Compound  Space group  Case  Theory  Remark  Result
AlN  -  C_{N} defect, minimum-energy configuration at every charge state  r2SCAN  not checked against measurements  lowest principal value of the elastic dipole (positive if it expands the crystal) (charge +1, Fermi level at the valence band top) 0.8 eV; middle principal value of the elastic dipole (positive if it expands the crystal) (charge +1, Fermi level at the valence band top) 7.2 eV; highest principal value of the elastic dipole (positive if it expands the crystal) (charge +1, Fermi level at the valence band top) 9.4 eV
Cl on O's site in amorphous In-Ga-Zn oxide (In:Ga:Zn = 1:3:2)  -  at an O site originally bonded to Ga at 1.79 Å, Zn at 1.94 Å, Zn at 2.10 Å, In at 2.41 Å  DD-PBE0  a learned potential made the glass; not checked against measurements; one site in one model; the ion has left its site, so it's more like an interstitial near a neutral vacancy  transition level below conduction band (+1/-1) 0.71 eV
monoclinic HfO2  P21/c  C on O's site, on the O site with 4 Hf neighbours at a mean 2.20 Å, net spin 0 μB at charge 0 and 1 μB at charge -1  r2SCAN  one charge is never the lowest (negative U); the spin is unsure; a lower electronic state was found; the host also self-traps holes; such energies were too low in their lab check  vertical emission energy if radiative (hole capture at charge -1) 0.25 eV
silicon (001) (clean, 2x1 reconstruction)  -  band of the Ge-Si stretch of SiH bonded to two Cl and Ge (mixed with the skeletal bend at SiH bonded to two Cl and Ge; one mode per cell) at the reacting site after the step SiH2Cl2(g) → SiHCl2* + H* (at neighbouring atoms of two dimers in one row (bare Ge and bare Ge)), cell area 2.4 nm²  PBEsol  the product may have lower forms  harmonic wavenumber 341 cm-1
gas-phase reaction SiH3I → SiH2 + HI  -  -  transition-state theory on CCSD(T)//PBE0-D3(BJ)  not checked against measurements; the saddle lies below the separated products  log10 of the high-pressure rate constant in s⁻¹ (200 °C) -16.6; log10 of the high-pressure rate constant in s⁻¹ (300 °C) -11.1; log10 of the high-pressure rate constant in s⁻¹ (400 °C) -7.2
amorphous In-Zn oxide (In:Zn = 1:5)  -  Zn atom (neighbours O at 1.92, 1.95, 1.98 and 2.04 Å; nearest metal Zn at 2.75 Å; 2.43 Å from the defect) at interstitial H (charge +1; as a hydroxyl; nearest metals Zn at 2.4 Å, Zn at 2.4 Å, Zn at 2.6 Å, Zn at 2.7 Å and Zn at 2.7 Å)  HSE06 ΔSCF on r2SCAN geometries  not checked against measurements; a learned potential made the glass; without the cell's charged background, about 0.2 eV higher per unit of positive charge  core-level Zn 2p binding-energy shift (relative to its element's mean in the defect-free film) 0.22 eV
anatase TiO2 co-doped with 1 Ga substituting for Ti and 1 interstitial Li per 16 formula units  -  lowest-energy config. found, stress σ = 0, s.g. C2, ideal anatase axes a ≤ b  r2SCAN+rVV10  not checked against measurements; includes local shifts around the defects  mean polar displacement of Ti along a 0.003 Å; mean polar displacement of Ti along b 0.003 Å; mean polar displacement of Ti along c 0.000 Å; ionic polarization from formal charges 0.4 μC/cm²
bare Ru(10-10)  -  H2 adsorbed, 0.92 nm² cell  r2SCAN+rVV10  r2SCAN+rVV10's magnetism here may be an artefact; the adsorbed molecule has a nearly broken bond  molecular adsorption energy (negative if bound) -0.73 eV
amorphous In-Ga-Zn oxide (In:Ga:Zn = 4:2:3)  -  O atom (bonded to 3 In and 1 Ga; 3.06 Å from the defect) at interstitial H (charge -1; as a hydroxyl; nearest metals Ga at 2.4 Å, Zn at 2.5 Å, Ga at 2.8 Å, Ga at 2.9 Å and In at 3.0 Å)  r2SCAN  such values missed their lab check; a learned potential made the glass; it may ionize in a larger cell; metals trap two of the electrons, and in HSE06 such forms are almost never as stable as charge +1; includes a lasting rearrangement of the glass  quadrupole coupling C_Q of ¹⁷O -2.25 MHz; field-gradient asymmetry η 0.72
wurtzite AlN with Sr on 8.33% of the cation sites and Hf on 8.33% of the cation sites  -  stress-free, one quasi-random Al40Sr4Hf4N48 cell  r2SCAN  -  longitudinal sound speed along c at open circuit 8.61 km/s
CH2C* → CHC* + H* on the N-terminated ε-TaN(10-11) surface  -  -  r2SCAN+rVV10//rev-vdW-DF2  not checked against measurements  reaction energy (each species adsorbed separately) -0.58 eV
gas-phase dissociative electron attachment e⁻ + TiMeCl → TiCl⁻ + CH3  -  -  B2GP-PLYP-D3(BJ)//ωB97X-D3(BJ)  not checked against measurements  thermochemical threshold energy at 0 K 1.57 eV
amorphous oxide of Ga and Zn in the atomic ratio 1:2  -  Zn atom (neighbours O at 1.90, 1.96 and 2.02 Å; nearest metal Zn at 2.79 Å; 1.71 Å from the defect) with the most spin in its sphere at an O vacancy (charge +1; the missing O was bonded to 4 Zn; nearest metals Zn at 1.7 Å, Zn at 2.1 Å, Zn at 2.1 Å, Zn at 2.6 Å and Zn at 3.2 Å)  r2SCAN  not checked against measurements; a learned potential made the glass; the isotropic part lacks core polarization; this form is never the stable one in HSE06  isotropic ⁶⁷Zn hyperfine coupling 315 MHz; principal ⁶⁷Zn hyperfine value (smallest in size) 303 MHz; principal ⁶⁷Zn hyperfine value (middle in size) 306 MHz; principal ⁶⁷Zn hyperfine value (largest in size) 335 MHz
gas-phase reaction SiF2(CH3)2 → SiF(CH2)(CH3) + HF  -  -  optB88-vdW//PBE0-D3(BJ)  not checked against measurements  reaction enthalpy at 298 K 379.5 kJ/mol
bare Mo(110)  -  ordered monolayer of the phosphonic acid C12H11O3P (R-PO(OH)2 → RPO3H* + ½ H2, R = biphenyl-4-yl), 4.09 molecules per nm², 2 per cell  rev-vdW-DF2  this kind of calculation missed its lab check; such changes were mostly too negative  change in work function on coating -2.45 eV
the reaction SiI2CH2CHCH2* → CH2CHCH2* + SiI2* on Si-terminated CoSi2(111)  -  -  rev-vdW-DF2  not checked against measurements  reaction energy (each species adsorbed separately) 0.18 eV